ωB97M-V/C-PCM//B3LYP-D4 run on breaking of the zinc–oxygen bond by aqueous HF2⁻ in the Zn(OH)(H2O)2–OIn(OH)2(H2O) cluster model of indium, gallium, zinc or tin oxide (for example IGZO or ITO), 3 further explicit waters, etchant at 1 mol/L, a path on which the metal first binds the new group (remark: this method missed its lab check; the metal has fewer neighbors than in many solids, so may react far more easily than its film; the metal may hold too few waters; ωB97M-V's barriers on metals are below measured ones; forms with a further bridge, which can be much lower, were left out) finished: ΔG‡ at 25 °C (maximum rise in G from the reactants or any prior minimum) = 35.6 kJ/mol, log10 k (Eyring, per bond, k in s⁻¹, 25 °C, 1 M etchant) = 6.6
LC-ωPBE-D3(BJ)/SMD//B3LYP-D4 run on the aqueous cleavage of the Ga-O bond of Ga(OH)2(H2O)-OGa(OH)2(H2O) (a cluster model of Ga2O3) by H2PO4⁻, 3 further explicit waters, etchant at 1 mol/L, a path on which the metal first binds the new group (remark: this method missed its lab check; the metal has fewer neighbors than in many solids, so may react far more easily than its film; the metal may hold too few waters; ωB97M-V's barriers on metals are below measured ones; forms with a further bridge, which can be much lower, were left out) finished: ΔG‡ at 25 °C (maximum rise in G from the reactants or any prior minimum) = 27.8 kJ/mol, log10 k (Eyring, per bond, k in s⁻¹, 25 °C, 1 M etchant) = 7.9
ωB97M-V/SMD//B3LYP-D4 run on aqueous acid attack by H3O⁺ on cluster-modeled SiCN (Si(CH3)2(NH2)-NHSiH3) with hydrolytic Si-N bond rupture, 3 further explicit waters, etchant at 1 mol/L, an alternative to the lowest path found, associative path (remark: this method missed its lab check; ωB97M-V's Si-N barriers are far below those from measured etch rates) finished: ΔG‡ at 25 °C (maximum rise in G from the reactants or any prior minimum) = 60.8 kJ/mol
PBE0-D3(BJ)/SMD//B3LYP-D4 run on Si-N bond scission by aqueous H2SO4 in Si(NH2)3-N(SiH3)2 (a model cluster for Si3N4), 3 further explicit waters, etchant at 1 mol/L, its parts already together, associative path (remark: this method missed its lab check; probably overstates the barrier, as another protonated group would leave first; ωB97M-V's Si-N barriers are far below those from measured etch rates) finished: ΔG‡ at 25 °C (maximum rise in G from the reactants or any prior minimum) = 76.5 kJ/mol, log10 of the pseudo-first-order Eyring rate constant per bond in s⁻¹ at 25 °C and 1 mol/L preassociated etchant = -0.6
LC-ωPBE-D3(BJ)/SMD//B3LYP-D4 run on cleavage of the Si-Si bond in the Si model cluster Si(SiH3)(OH)2-SiH3 by HO2⁻ in aqueous solution with retention of the anion's O-O bond, 3 further explicit waters, etchant at 1 mol/L, associative path (remark: this method missed its lab check) finished: ΔG‡ at 25 °C (maximum rise in G from the reactants or any prior minimum) = 46.8 kJ/mol, log10 k (Eyring, per bond, k in s⁻¹, 25 °C, 1 M etchant) = 4.6
r2SCAN-D4/SMD//B3LYP-D4 run on Si–Si hydrolysis of Si(SiH3)F2-SiH3 (silicon cluster model, aqueous, H3PO4-assisted), 3 further explicit waters, etchant at 1 mol/L, associative path (remark: this method missed its lab check) finished: ΔG‡ at 25 °C (maximum rise in G from the reactants or any prior minimum) = 80.8 kJ/mol, log10 k (Eyring, per bond, k in s⁻¹, 25 °C, 1 M etchant) = -1.4
r2SCAN-D4/SMD//B3LYP-D4 run on reaction of the HF2⁻ anion with GeCl2(OH)–OGeH3 (model compound for GeO2) that cleaves the Ge–O linkage in water, 3 further explicit waters, etchant at 1 mol/L, a second alternative to the lowest path found, associative path (remark: this method missed its lab check) finished: ΔG‡ at 25 °C (maximum rise in G from the reactants or any prior minimum) = 30.7 kJ/mol
ωB97M-V/C-PCM//B3LYP-D4 run on Si-N bond-breaking step for H-rich SiN_x:H or polysilazane (cluster model SiH(NH2)2-NHSiH3) reacting with the HF/H3O⁺ pair in water, 3 further explicit waters, etchant at 1 mol/L, its parts already together, a second alternative to the lowest path found, associative path (remark: this method missed its lab check; ωB97M-V's Si-N barriers are far below those from measured etch rates) finished: ΔG‡ at 25 °C (maximum rise in G from the reactants or any prior minimum) = 33.0 kJ/mol
DLPNO-CCSD(T)/CBS//B3LYP-D4 plus ωB97M-V/SMD solvation run on aqueous cleavage of the Si-O bond of Si(OH)2(O⁻)-OSiH3 (a cluster model of SiO2 in an alkali) by HF2⁻, 3 further explicit waters, etchant at 1 mol/L, associative path (remark: this method missed its lab check; continuum solvation is poor at so high a charge) finished: ΔG‡ at 25 °C (maximum rise in G from the reactants or any prior minimum) = 55.7 kJ/mol, log10 k (Eyring, per bond, k in s⁻¹, 25 °C, 1 M etchant) = 3.0
ωB97M-V/SMD//B3LYP-D4 run on water-induced Si–Ge bond scission in aqueous SiH(SiH3)2-GeH3 (a molecular model of SiGe), 3 further explicit waters, in pure water, an alternative to the lowest path found, associative path (remark: this method missed its lab check; ωB97M-V's barriers for Ge and SiGe are far above those from measured etch rates) finished: ΔG‡ at 25 °C (maximum rise in G from the reactants or any prior minimum) = 134.4 kJ/mol
r2SCAN-D4/SMD//B3LYP-D4 run on the aqueous cleavage of the Si-O bond of Si(OH)3-OH by HF, 1 further explicit water, etchant at 1 mol/L, an alternative to the lowest path found, associative path (remark: this method missed its lab check) finished: ΔG‡ at 25 °C (maximum rise in G from the reactants or any prior minimum) = 71.9 kJ/mol
ωB97M-V/C-PCM//B3LYP-D4 run on the aqueous cleavage of the Al-O bond of AlF2(H2O)-OAl(OH)2(H2O) (a cluster model of Al2O3) by HF, 3 further explicit waters, etchant at 1 mol/L, a path on which the metal first binds the new group (remark: this method missed its lab check; the metal has fewer neighbors than in many solids, so may react far more easily than its film; the metal may hold too few waters; ωB97M-V's barriers on metals are below measured ones; forms with a further bridge, which can be much lower, were left out) finished: ΔG‡ at 25 °C (maximum rise in G from the reactants or any prior minimum) = 19.8 kJ/mol, log10 k (Eyring, per bond, k in s⁻¹, 25 °C, 1 M etchant) = 9.3
r2SCAN-D4/SMD//B3LYP-D4 run on Si-O cleavage by aqueous acetic acid in a Si(OH)F2-OSiH3 cluster representing SiO2, 3 further explicit waters, etchant at 1 mol/L, an alternative to the lowest path found, associative path (remark: this method missed its lab check) finished: ΔG‡ at 25 °C (maximum rise in G from the reactants or any prior minimum) = 72.3 kJ/mol
r2SCAN-D4/SMD//B3LYP-D4 run on reaction of the HF2⁻ anion with SiF3–GeH3 (model compound for SiGe) that cleaves the Si–Ge linkage in water, 3 further explicit waters, etchant at 1 mol/L, associative path (remark: this method missed its lab check; ωB97M-V's barriers for Ge and SiGe are far above those from measured etch rates) finished: ΔG‡ at 25 °C (maximum rise in G from the reactants or any prior minimum) = 35.8 kJ/mol, log10 k (Eyring, per bond, k in s⁻¹, 25 °C, 1 M etchant) = 6.5
ωB97M-V/SMD//B3LYP-D4 run on Ge–O bond cleavage in Ge(OH)2F-OGe(OH)3 (a cluster model of GeO2) by HF in aqueous solution, 3 further explicit waters, etchant at 1 mol/L, an alternative to the lowest path found, associative path (remark: this method missed its lab check) finished: ΔG‡ at 25 °C (maximum rise in G from the reactants or any prior minimum) = 24.9 kJ/mol
ωB97M-V/SMD//B3LYP-D4 run on aqueous oxidation of the Si-H bond of Si(SiH3)(PH2)(OH)-H (a cluster model of silicon with phosphorus) by H2O2, 3 further explicit waters, etchant at 1 mol/L, multistep oxidation (remark: this method missed its lab check) finished: ΔG‡ at 25 °C (maximum rise in G from the reactants or any prior minimum) = 120.7 kJ/mol, log10 k (Eyring, per bond, k in s⁻¹, 25 °C, 1 M etchant) = -8.4, log10 k_Eyring (second order, per bond, k in L mol⁻¹ s⁻¹, dilute limit, 25 °C) = -8.4
PBE0-D3(BJ)/SMD//B3LYP-D4 run on the aqueous cleavage of the Si-H bond of Si(OH)2F-H by HF, 3 further explicit waters, etchant at 1 mol/L, associative path (remark: this method missed its lab check) finished: ΔG‡ at 25 °C (maximum rise in G from the reactants or any prior minimum) = 65.3 kJ/mol, log10 k (Eyring, per bond, k in s⁻¹, 25 °C, 1 M etchant) = 1.4
PBE0-D3(BJ)/SMD//B3LYP-D4 run on the aqueous cleavage of the Si-O bond of Si(OSi(OH)3)2F-OSi(OH)3 (a cluster model of SiO2) by HF with H3O⁺, 3 further explicit waters, etchant at 1 mol/L, its parts already together, associative path (remark: this method missed its lab check) finished: ΔG‡ at 25 °C (maximum rise in G from the reactants or any prior minimum) = 67.8 kJ/mol, log10 of the pseudo-first-order Eyring rate constant per bond in s⁻¹ at 25 °C and 1 mol/L preassociated etchant = 0.9
PBE0-D3(BJ)/SMD//B3LYP-D4 run on rupture of the Si–O linkage of SiH3-OH by the F⁻ anion with water as solvent, 3 further explicit waters, etchant at 1 mol/L, associative path (remark: this method missed its lab check; rough, as its top isn't a saddle) finished: ΔG‡ at 25 °C (maximum rise in G from the reactants or any prior minimum) = 80.8 kJ/mol, log10 k (Eyring, per bond, k in s⁻¹, 25 °C, 1 M etchant) = -1.4
PBE0-D3(BJ)/SMD//B3LYP-D4 run on Si-N bond scission by aqueous HCl in Si(OH)3-NHSiH3 (a model cluster for Si3N4), 3 further explicit waters, etchant at 1 mol/L, its parts already together, associative path (remark: this method missed its lab check; ωB97M-V's Si-N barriers are far below those from measured etch rates) finished: ΔG‡ at 25 °C (maximum rise in G from the reactants or any prior minimum) = 56.4 kJ/mol, log10 of the pseudo-first-order Eyring rate constant per bond in s⁻¹ at 25 °C and 1 mol/L preassociated etchant = 2.9
r2SCAN-D4/SMD//B3LYP-D4 run on H3PO4-induced Si–O scission of Si(NHSiH3)(OSiH3)(OH)-OSiH3 (SiON cluster model) in water, 3 further explicit waters, etchant at 1 mol/L, associative path (remark: this method missed its lab check) finished: ΔG‡ at 25 °C (maximum rise in G from the reactants or any prior minimum) = 62.3 kJ/mol, log10 k (Eyring, per bond, k in s⁻¹, 25 °C, 1 M etchant) = 1.9
r2SCAN-D4/SMD//B3LYP-D4 run on the aqueous cleavage of the Ge-Si bond of Ge(OSiH3)3-SiH3 (a cluster model of SiGe under its native oxide) by HF, 3 further explicit waters, etchant at 1 mol/L, a second alternative to the lowest path found, associative path (remark: this method missed its lab check; ωB97M-V's barriers for Ge and SiGe are far above those from measured etch rates) finished: ΔG‡ at 25 °C (maximum rise in G from the reactants or any prior minimum) = 173.0 kJ/mol
DLPNO-CCSD(T)/CBS//B3LYP-D4 plus ωB97M-V/SMD solvation run on reaction of the OH⁻ anion with Si(NH2)3–NHBH2 (model compound for SiBN) that cleaves the Si–N linkage in water, 3 further explicit waters, etchant at 1 mol/L, associative path (remark: this method missed its lab check; ωB97M-V's Si-N barriers are far below those from measured etch rates) finished: ΔG‡ at 25 °C (maximum rise in G from the reactants or any prior minimum) = 72.0 kJ/mol, log10 k (Eyring, per bond, k in s⁻¹, 25 °C, 1 M etchant) = 0.2
ωB97M-V/SMD//B3LYP-D4 run on the aqueous cleavage of the Si-O bond of Si(OH)3-OSiH3 (a cluster model of SiO2) by HF, 3 further explicit waters, etchant at 1 mol/L, associative path (remark: this method missed its lab check) finished: ΔG‡ at 25 °C (maximum rise in G from the reactants or any prior minimum) = 56.7 kJ/mol, log10 k (Eyring, per bond, k in s⁻¹, 25 °C, 1 M etchant) = 2.9, log10 k_Eyring (second order, per bond, k in L mol⁻¹ s⁻¹, dilute limit, 25 °C) = 2.9
r2SCAN-D4/SMD//B3LYP-D4 run on aqueous oxidation of the Si-Si bond of SiH2-Si on an edge of a ten-atom cage cut from silicon and capped with H, as on a (100) face (a cluster model of silicon) by peracetic acid, 3 further explicit waters, etchant at 1 mol/L, one-step oxidation (remark: this method missed its lab check) finished: ΔG‡ at 25 °C (maximum rise in G from the reactants or any prior minimum) = 76.6 kJ/mol, log10 k (Eyring, per bond, k in s⁻¹, 25 °C, 1 M etchant) = -0.6
PBE0-D3(BJ)/SMD//B3LYP-D4 run on the aqueous cleavage of the Si-N bond of Si(NH2)2F-NHSiH3 (a cluster model of silicon nitride) by H2SO4, 3 further explicit waters, etchant at 1 mol/L, its parts already together, associative path (remark: this method missed its lab check; probably overstates the barrier, as another protonated group would leave first; ωB97M-V's Si-N barriers are far below those from measured etch rates) finished: ΔG‡ at 25 °C (maximum rise in G from the reactants or any prior minimum) = 37.6 kJ/mol, log10 of the pseudo-first-order Eyring rate constant per bond in s⁻¹ at 25 °C and 1 mol/L preassociated etchant = 6.2
PBE0-D3(BJ)/SMD//B3LYP-D4 run on Hf–O bond cleavage in Hf(OH)3-OHf(OH)3 (a cluster model of HfO2) by HF in aqueous solution, 3 further explicit waters, etchant at 1 mol/L, a path on which the metal first binds the new group (remark: this method missed its lab check; the metal has fewer neighbors than in many solids, so may react far more easily than its film; the metal may hold too few waters; ωB97M-V's barriers on metals are below measured ones; forms with a further bridge, which can be much lower, were left out) finished: ΔG‡ at 25 °C (maximum rise in G from the reactants or any prior minimum) = 49.6 kJ/mol, log10 k (Eyring, per bond, k in s⁻¹, 25 °C, 1 M etchant) = 4.1
PBE0-D3(BJ)/SMD//B3LYP-D4 run on Si–H bond breaking by F⁻ attack on SiH(GeH3)2-H in water (cluster model for SiGe), 3 further explicit waters, etchant at 1 mol/L, associative path (remark: this method missed its lab check) finished: ΔG‡ at 25 °C (maximum rise in G from the reactants or any prior minimum) = 114.5 kJ/mol, log10 k (Eyring, per bond, k in s⁻¹, 25 °C, 1 M etchant) = -7.3
r2SCAN-D4/SMD//B3LYP-D4 run on aqueous cleavage of the Si-O bond of Si(OH)-O at a corner of the cage Si4O6, whose other corners bear H (a cluster model of SiO2) by water, 3 further explicit waters, in pure water, associative path (remark: this method missed its lab check) finished: ΔG‡ at 25 °C (maximum rise in G from the reactants or any prior minimum) = 50.2 kJ/mol, log10 of the per-bond transition state theory rate in s⁻¹ at 25 °C in pure H2O = 4.0
PBE0-D3(BJ)/SMD//B3LYP-D4 run on aqueous cleavage of the Si-O bond of Si(OH)2-O in the ring Si(OH)2O(SiH2O) (a cluster model of strained SiO2) by HF with H3O⁺, 3 further explicit waters, etchant at 1 mol/L, its parts already together, associative path (remark: this method missed its lab check) finished: ΔG‡ at 25 °C (maximum rise in G from the reactants or any prior minimum) = 36.1 kJ/mol, log10 of the pseudo-first-order Eyring rate constant per bond in s⁻¹ at 25 °C and 1 mol/L preassociated etchant = 6.5
ωB97M-V/SMD//B3LYP-D4 run on F⁻-induced Ge–Si bond scission in the SiGe model cluster GeH(SiH3)F-SiH3 in water, 3 further explicit waters, etchant at 1 mol/L, an alternative to the lowest path found, direct path with no adduct (remark: this method missed its lab check; rough, as a constrained structure stands in for a saddle; ωB97M-V's barriers for Ge and SiGe are far above those from measured etch rates) finished: ΔG‡ at 25 °C (maximum rise in G from the reactants or any prior minimum) = 143.3 kJ/mol
PBE0-D3(BJ)/SMD//B3LYP-D4 run on aqueous cleavage of the Si-N bond of Si(NH2)2F-NHSiH3 (a cluster model of silicon nitride) by water (helped by acetic acid), 3 further explicit waters, etchant at 1 mol/L, an alternative to the lowest path found, associative path (remark: this method missed its lab check; ωB97M-V's Si-N barriers are far below those from measured etch rates) finished: ΔG‡ at 25 °C (maximum rise in G from the reactants or any prior minimum) = 36.2 kJ/mol